monoclinic intermetallic Ba$_{3}$Rh$_{2}$Zn (P2$_{1}$/c) by r2SCAN meta-GGA → intraband plasma frequency 1.31 eV, Fermi-surface rms average of v$_{F}$ 2.61 ×10⁵ m/s, ρ$_{0λ}$ product 80.9 ×10⁻¹⁶ Ω m², smallest principal plasma frequency 1.05 eV, largest principal value of ω$_{p}$ 1.65 eV, resistivity scaling figure of merit ρλ for the best axis 52.1 ×10⁻¹⁶ Ω m²